- reaction N2H4* → 2 NH2* on Mo(110) precovered with 1.7 PhEt per nm², 1.75 nm² cell, PhEt: ethylbenzene: harmonic transition-state theory on optB88-vdW//rev-vdW-DF2 (remark: the same calculation in rev-vdW-DF2 missed its lab check on clean surfaces' barriers; the search may have missed a lower arrangement of the layer) lg(k$_{fwd}$/s⁻¹) at 200 °C 11.2, lg(k$_{fwd}$/s⁻¹) at 300 °C 11.6, lg(k$_{fwd}$/s⁻¹) at 400 °C 11.9, common logarithm of the rate constant of the back reaction in s⁻¹ per site, at 300 °C and unit coverages -14.3
- CCHCH$_2$CHCCH$_2$CH$_2$CHO* + O* -> CCHCH$_2$CCCH$_2$CH$_2$CHO* + OH* on Ru (0001): harmonic transition-state theory on r2SCAN+rVV10//rev-vdW-DF2 (remark: the same calculation in rev-vdW-DF2 missed its lab check on barriers) log10 k$_{fwd}$ (s⁻¹ per site, unit coverages) at 200 °C -1.4, log10 k$_{fwd}$ (s⁻¹ per site, unit coverages) at 300 °C 1.2, log10 k$_{fwd}$ (s⁻¹ per site, unit coverages) at 400 °C 3.0, common logarithm of the rate constant of the back reaction in s⁻¹ per site, at 300 °C and unit coverages 1.5
- the reaction Ti(NH3)Cl3* → Ti(NH3)Cl2* + Cl* on N/Ti-terminated TiN(100): harmonic transition-state theory on optB88-vdW//rev-vdW-DF2 (remark: the same calculation in rev-vdW-DF2 missed its lab check on barriers) lg(k$_{fwd}$/s⁻¹) at 200 °C 3.5, lg(k$_{fwd}$/s⁻¹) at 300 °C 5.3, lg(k$_{fwd}$/s⁻¹) at 400 °C 6.6
- reaction BOCH(CH2N(CH3)2)(CH3)* → dmap* + B* on Ni(111), dmap: 1-dimethylamino-2-propoxide: harmonic transition-state theory on rev-vdW-DF2 (remark: this method missed its lab check on barriers) lg(k$_{fwd}$/s⁻¹) at 200 °C -11.8, lg(k$_{fwd}$/s⁻¹) at 300 °C -7.5, lg(k$_{fwd}$/s⁻¹) at 400 °C -4.5, common logarithm of the rate constant of the back reaction in s⁻¹ per site, at 300 °C and unit coverages 4.5
- H-transfer step from adsorbed CH$_3$CH$_2$CH$_2$C to the Ir(211) surface, CH$_3$CH$_2$CH$_2$C* → CH$_2$CH$_2$CH$_2$C* + H*: harmonic transition-state theory on optB88-vdW//rev-vdW-DF2 (remark: the same calculation in rev-vdW-DF2 missed its lab check on barriers) lg(k$_{fwd}$/s⁻¹) at 200 °C 9.1, lg(k$_{fwd}$/s⁻¹) at 300 °C 9.6, lg(k$_{fwd}$/s⁻¹) at 400 °C 10.0, common logarithm of the rate constant of the back reaction in s⁻¹ per site, at 300 °C and unit coverages 4.7
- conversion of adsorbed Ta(CH$_3$)$_3$Cl$_2$ and adsorbed SiCl$_3$ into adsorbed Ta(CH$_3$)$_3$Cl and adsorbed SiCl$_4$ on Si-terminated TaSi$_2$(10$\bar{1}$2): harmonic transition-state theory on rev-vdW-DF2 (remark: this method missed its lab check on barriers) log10 k$_{fwd}$ (s⁻¹ per site, unit coverages) at 200 °C -4.8, log10 k$_{fwd}$ (s⁻¹ per site, unit coverages) at 300 °C -1.6, log10 k$_{fwd}$ (s⁻¹ per site, unit coverages) at 400 °C 0.6, common logarithm of the rate constant of the back reaction in s⁻¹ per site, at 300 °C and unit coverages 3.9
- reaction HCl* → Cl* + H* on Al/Ni-terminated NiAl(110) precovered with 8.5 Cl per nm², 0.94 nm² cell: harmonic transition-state theory on r2SCAN+rVV10//rev-vdW-DF2 (remark: the same calculation in rev-vdW-DF2 missed its lab check on clean surfaces' barriers; the barrier may be too high, as the path starts above the reactants' lowest state) lg(k$_{fwd}$/s⁻¹) at 200 °C 0.9, lg(k$_{fwd}$/s⁻¹) at 300 °C 2.6, lg(k$_{fwd}$/s⁻¹) at 400 °C 3.9, common logarithm of the rate constant of the back reaction in s⁻¹ per site, at 300 °C and unit coverages 6.2, log10(reaction probability per collision from the gas) at 300 °C, site blocking by the layer ignored -10.0
- surface reaction MoOCl$_4$* + H* → MoOCl$_3$* + HCl* on the Si-terminated (112) surface of tetragonal MoSi$_2$: harmonic transition-state theory on rev-vdW-DF2 (remark: this method missed its lab check on barriers; the surface itself rearranges; further bonds break past the saddle) log10 k$_{fwd}$ (s⁻¹ per site, unit coverages) at 200 °C -6.7, log10 k$_{fwd}$ (s⁻¹ per site, unit coverages) at 300 °C -3.1, log10 k$_{fwd}$ (s⁻¹ per site, unit coverages) at 400 °C -0.5, common logarithm of the rate constant of the back reaction in s⁻¹ per site, at 300 °C and unit coverages -0.8
- SiHN(CH$_3$)$_2$ dissociation into N(CH$_3$)$_2$ and SiH on the Ni-terminated (100) surface of δ-Ni$_2$Si (lattice axes b < a < c): harmonic transition-state theory on rev-vdW-DF2 (remark: this method missed its lab check on barriers) lg(k$_{fwd}$/s⁻¹) at 200 °C 1.3, lg(k$_{fwd}$/s⁻¹) at 300 °C 3.3, lg(k$_{fwd}$/s⁻¹) at 400 °C 4.7, common logarithm of the rate constant of the back reaction in s⁻¹ per site, at 300 °C and unit coverages 7.1
- the reaction Cu(P(CH3)3)(acac)* + O* → Cu(CH3C(O)CHC(CH2)O)(P(CH3)3)* + OH* on Cu(111), acac: acetylacetonate: harmonic transition-state theory on optB88-vdW//rev-vdW-DF2 (remark: the same calculation in rev-vdW-DF2 missed its lab check on barriers) log10 k$_{fwd}$ (s⁻¹ per site, unit coverages) at 200 °C 8.2, log10 k$_{fwd}$ (s⁻¹ per site, unit coverages) at 300 °C 8.9, log10 k$_{fwd}$ (s⁻¹ per site, unit coverages) at 400 °C 9.3, common logarithm of the rate constant of the back reaction in s⁻¹ per site, at 300 °C and unit coverages 7.9
- TiBr$_3$* → TiBr$_2$* + Br* on the Si/Ti-terminated C54-TiSi$_2$(131) surface (lattice parameters a < b < c): harmonic transition-state theory on RPBE//rev-vdW-DF2 lg(k$_{fwd}$/s⁻¹) at 200 °C 5.8, lg(k$_{fwd}$/s⁻¹) at 300 °C 6.9, lg(k$_{fwd}$/s⁻¹) at 400 °C 7.7, common logarithm of the rate constant of the back reaction in s⁻¹ per site, at 300 °C and unit coverages 5.0
- *Ti(N(CH$_3$)$_2$)2Cl$_2$ + *AlI$_2$ → *Ti(N(CH$_3$)$_2$)2Cl + *AlClI$_2$ on Al$_3$Ti(110) (Al-terminated): harmonic transition-state theory on rev-vdW-DF2 (remark: this method missed its lab check on barriers; further bonds break past the saddle) log10 k$_{fwd}$ (s⁻¹ per site, unit coverages) at 200 °C 7.2, log10 k$_{fwd}$ (s⁻¹ per site, unit coverages) at 300 °C 8.2, log10 k$_{fwd}$ (s⁻¹ per site, unit coverages) at 400 °C 8.9, common logarithm of the rate constant of the back reaction in s⁻¹ per site, at 300 °C and unit coverages 6.9
- CH$_3$CH(CH$_3$)NCCH$_2$(a) → CH$_3$C(CH$_3$)NCCH$_2$(a) + H(a) on the Si-terminated (111) face of CoSi$_2$: harmonic transition-state theory on rev-vdW-DF2 (remark: this method missed its lab check on barriers) lg(k$_{fwd}$/s⁻¹) at 200 °C 2.0, lg(k$_{fwd}$/s⁻¹) at 300 °C 3.9, lg(k$_{fwd}$/s⁻¹) at 400 °C 5.3, common logarithm of the rate constant of the back reaction in s⁻¹ per site, at 300 °C and unit coverages 7.1, base-10 logarithm of the reactive sticking coefficient at 300 °C 0.0
- H-transfer step from adsorbed CH$_3$CH$_2$OH to the W(110) surface, CH$_3$CH$_2$OH* → CH$_3$CH$_2$O* + H*: harmonic transition-state theory on rev-vdW-DF2 (remark: this method missed its lab check on barriers) lg(k$_{fwd}$/s⁻¹) at 200 °C 10.9, lg(k$_{fwd}$/s⁻¹) at 300 °C 11.2, lg(k$_{fwd}$/s⁻¹) at 400 °C 11.4, common logarithm of the rate constant of the back reaction in s⁻¹ per site, at 300 °C and unit coverages -2.2, base-10 logarithm of the reactive sticking coefficient at 300 °C 0.0
- H-transfer step from adsorbed CH$_3$NHCH$_2$ to the Rh(111) surface, CH$_3$NHCH$_2$* → CH$_3$NHCH* + H*: harmonic transition-state theory on rev-vdW-DF2 (remark: this method missed its lab check on barriers) lg(k$_{fwd}$/s⁻¹) at 200 °C 9.4, lg(k$_{fwd}$/s⁻¹) at 300 °C 10.0, lg(k$_{fwd}$/s⁻¹) at 400 °C 10.5, common logarithm of the rate constant of the back reaction in s⁻¹ per site, at 300 °C and unit coverages 7.8
- the reaction SiCl2F2* → SiClF2* + Cl* on Ru/Si-terminated CsCl-type RuSi(110): harmonic transition-state theory on rev-vdW-DF2 (remark: this method missed its lab check on barriers) lg(k$_{fwd}$/s⁻¹) at 200 °C 5.2, lg(k$_{fwd}$/s⁻¹) at 300 °C 6.3, lg(k$_{fwd}$/s⁻¹) at 400 °C 7.1, common logarithm of the rate constant of the back reaction in s⁻¹ per site, at 300 °C and unit coverages -2.0, base-10 logarithm of the reactive sticking coefficient at 300 °C -7.2
- elementary step Ti(C$_2$H$_4$)Cl$_3$* → TiCl$_3$* + C$_2$H$_4$* on Al-terminated γ-phase TiAl(110): harmonic transition-state theory on rev-vdW-DF2 (remark: this method missed its lab check on barriers) lg(k$_{fwd}$/s⁻¹) at 200 °C 6.9, lg(k$_{fwd}$/s⁻¹) at 300 °C 8.0, lg(k$_{fwd}$/s⁻¹) at 400 °C 8.8, common logarithm of the rate constant of the back reaction in s⁻¹ per site, at 300 °C and unit coverages 11.9
- SiH$_2$OC(CH$_3$)(CHC(CH$_3$)(O))(a) → SiHOC(CH$_3$)(CHC(CH$_3$)(O))(a) + H(a) on NiSi (111) with Ni/Si termination: harmonic transition-state theory on optB88-vdW//rev-vdW-DF2 (remark: the same calculation in rev-vdW-DF2 missed its lab check on barriers; the barrier may be too low, as DFT didn't follow the whole path) lg(k$_{fwd}$/s⁻¹) at 200 °C 7.1, lg(k$_{fwd}$/s⁻¹) at 300 °C 8.1, lg(k$_{fwd}$/s⁻¹) at 400 °C 8.8, common logarithm of the rate constant of the back reaction in s⁻¹ per site, at 300 °C and unit coverages 3.7
- CH$_2$NH$_2$* dissociation to CHNH$_2$* + H* over ε-TaN(10$\bar{1}$1) with N termination: harmonic transition-state theory on r2SCAN+rVV10//rev-vdW-DF2 (remark: the same calculation in rev-vdW-DF2 missed its lab check on barriers) lg(k$_{fwd}$/s⁻¹) at 200 °C 4.9, lg(k$_{fwd}$/s⁻¹) at 300 °C 6.3, lg(k$_{fwd}$/s⁻¹) at 400 °C 7.2, common logarithm of the rate constant of the back reaction in s⁻¹ per site, at 300 °C and unit coverages 0.6
- surface reaction W(CH$_3$)$_6$* + H* → W(CH$_3$)$_5$* + CH$_4$* on the Si-terminated (112) surface of tetragonal WSi$_2$: harmonic transition-state theory on optB88-vdW//rev-vdW-DF2 (remark: the same calculation in rev-vdW-DF2 missed its lab check on barriers) log10 k$_{fwd}$ (s⁻¹ per site, unit coverages) at 200 °C 1.5, log10 k$_{fwd}$ (s⁻¹ per site, unit coverages) at 300 °C 3.3, log10 k$_{fwd}$ (s⁻¹ per site, unit coverages) at 400 °C 4.6, common logarithm of the rate constant of the back reaction in s⁻¹ per site, at 300 °C and unit coverages -5.1
- Al(CH$_3$)$_2$Cl* → Al(CH$_3$)Cl* + CH$_3$* on CH$_3$-precovered, Al-terminated θ-CuAl$_2$(001) (6.8 CH$_3$/nm²), 1.46 nm² cell: harmonic transition-state theory on r2SCAN+rVV10//rev-vdW-DF2 (remark: the same calculation in rev-vdW-DF2 missed its lab check on clean surfaces' barriers; the surface itself rearranges; the layer rearranges into a higher form than its reference, and a lower one may exist; may be too fast, as any rise to the separated fragments isn't counted) lg(k$_{fwd}$/s⁻¹) at 200 °C -0.2, lg(k$_{fwd}$/s⁻¹) at 300 °C 1.6, lg(k$_{fwd}$/s⁻¹) at 400 °C 2.8, log10(reaction probability per collision from the gas) at 300 °C, site blocking by the layer ignored -10.5
- the reaction Co(CH3CH(CH2)NC(CH3)NCH(CH3)CH3)* → Co* + CH3CH(CH2)NC(CH3)NCH(CH3)CH3* on Co(0001): harmonic transition-state theory on rev-vdW-DF2 (remark: this method missed its lab check on barriers) lg(k$_{fwd}$/s⁻¹) at 200 °C 2.8, lg(k$_{fwd}$/s⁻¹) at 300 °C 4.4, lg(k$_{fwd}$/s⁻¹) at 400 °C 5.6, common logarithm of the rate constant of the back reaction in s⁻¹ per site, at 300 °C and unit coverages 4.7
- decomposition of chemisorbed or physisorbed C$_2$H$_6$ to surface-bound C$_2$H$_5$ and H on Al/Rh-terminated RhAl(110): harmonic transition-state theory on r2SCAN+rVV10//rev-vdW-DF2 (remark: the same calculation in rev-vdW-DF2 missed its lab check on barriers) lg(k$_{fwd}$/s⁻¹) at 200 °C 4.8, lg(k$_{fwd}$/s⁻¹) at 300 °C 6.0, lg(k$_{fwd}$/s⁻¹) at 400 °C 6.9, common logarithm of the rate constant of the back reaction in s⁻¹ per site, at 300 °C and unit coverages 8.6, base-10 logarithm of the reactive sticking coefficient at 300 °C -5.6